orthorhombic P2 Si1 Zn1 [#33], -0.75% uniaxial deformation along [100]; MACE-MPA-0 (machine-learned potential); V/N: 19.6 Å^3/atom
orthorhombic Al6 Co2 Ir1 Rh2 Ru1 [#25]; DFT (PBEsol); V/N: 12.6 Å^3/atom